DFT results

According to DFT-r2SCAN, the (213) face of tetragonal W-Pt compound WPt3 (No. 139) has a work function of 5.2 eV. At the DFT-r2SCAN level, Ti35VBeGe35 (P1) shows a bulk modulus B0 of 135 GPa. According to DFT-r2SCAN, tetragonal Zr3Ge2O10 (No. 88) has a bulk modulus B0 of 216 GPa. At the DFT-HSE06 level, BaSr2Ti2O7 (I4/mmm) shows a theoretical smallest direct gap of 3.57 eV, a theoretical SOC-corrected band gap of 3.38 eV, a mass per unit volume of 5.46 g cm⁻³ and a formation energy ΔEcp relative to the most competing phases of 12 meV/atom. According to r2SCAN+rVV10, the (01-12) face of trigonal radium silver sulfide Ra6AgS5 (No. 164) has a γ_surf of 0.6 J m-2. At the r2SCAN+rVV10 level, HgCd3Te2Se2 (Pmn21) shows a net magnetization of 0.0 μ_B/atom. At the r2SCAN+rVV10 level, the (001) surface of Rb3Zr8W44Bi8 (P4/mmm) shows a work function of 2.4 eV. According to DFT-r2SCAN, orthorhombic Rb2Sr2GeNb2O10 (No. 68) has an E_f of -2.7 eV/atom. At the DFT-r2SCAN level, trigonal cesium yttrium gold oxide CsY2AuO4 (No. 164) shows a mass per unit volume of 6.77 g cm⁻³, a formation energy ΔEcp relative to the most competing phases of 110 meV/atom and an atomisation energy per atom of 5.61 eV/atom. According to DFT-r2SCAN, orthorhombic Be2GaPN4 (No. 62) has a smallest principal value of the conduction-band effective mass tensor of 0.29 m₀, a maximum directional electron effective mass of 0.65 m₀, a vertical energy gap from the conduction band edge to the next band up of 0.57 eV, a smallest splitting between the lowest and next conduction bands near the conduction band minimum of 0.44 eV, an energy separation between the CBM and the opposite-spin conduction band edge of 0.00 eV and a mh* along the lightest direction of 1.23 m₀. According to r2SCAN+rVV10, tetragonal GeSe2 (No. 137) has a V/N of 26 Å³/atom. According to DFT-r2SCAN, rhombohedral gallium aluminum oxide Ga3AlO6 (No. 148) has a bulk modulus B0 of 240 GPa. According to DFT-r2SCAN, the (11-26) face of rhombohedral GaAl2GeSiAs3 (No. 160) (remark: may be polar) has a γ_surf of 1.0 J m-2. At the DFT-r2SCAN level, orthorhombic Mg-Cu-Ga compound MgCuGa2 (No. 63) shows a mass per unit volume of 5.93 g cm⁻³, a formation energy ΔEcp relative to the most competing phases of -10 meV/atom, an atomisation energy per atom of 3.01 eV/atom and a density of states at the Fermi level of 0.19 per eV per atom. At the DFT-r2SCAN level, the (010) face of orthorhombic cesium molybdenum oxide CsMo2O6 (No. 65) shows a ΔE_ads of undissociated H2 at the r²SCAN level of -0.08 eV. According to DFT-HSE06, cubic Ir-In-Sn compound IrInSn (No. 216) has a theoretical electronic band gap of 0.0 eV. At the DFT-r2SCAN level, the (113) face of tetragonal calcium lead tungsten oxide CaPb3W4O16 (No. 81) shows a γ_surf of 0.5 J m-2. According to DFT-r2SCAN, NaAu5 (P6/mmm) has a shear modulus μ of 31 GPa and an E-modulus of 84 GPa. At the r2SCAN+rVV10 level, orthorhombic strontium nickel oxide Sr2NiO3 (No. 71) shows a net magnetization of 0.0 μ_B/atom. According to DFT-PBEsol, the (120) face of monoclinic Ag2Mg2AlV3O12 (No. 9) has a γ_surf of 0.7 J m-2. At the DFT-r2SCAN level, Rb2NaGdH6 (Fm-3m) shows a shear modulus μ of 14 GPa and an E-modulus of 34 GPa. According to r2SCAN+rVV10, tetragonal Cd2SnGeN4 (No. 82) has a V/N of 14 Å³/atom. At the r2SCAN+rVV10 level, KSc15B24 (P-62m) shows a net magnetization of 0.0 μ_B/atom. At the DFT-r2SCAN level, tetragonal YAsO4 (No. 125) shows an E_f of -2.6 eV/atom.